Simulation summary

compound; symmetry; case; theory; remark; result
W; Im-3m; Mo on W's site at the 1/2⟨111⟩ screw dislocation, Burgers vector 1/2⟨111⟩, line along ⟨111⟩, one defect per 8.2 Å of line; GGA-PBEsol; -; "shortest bond length of Mo at the dislocation core 2.66 angstrom; Löwdin charge on Mo at the dislocation core 0.12 e; distance from the dislocation core center to the most stable site 1.5 angstrom; percentage excess in Voronoi volume at its preferred site in the pristine core 3.4 %"
additional Mo atom in organosilicate glass (SiCOH) with a 25% fraction of CH2 bridging groups; -; defect charge 0, energetically preferred site of each cell, arithmetic mean over cells; r²SCAN; "this method missed its lab check; the glass is a bond-switching model"; dNN of Mo 1.73 angstrom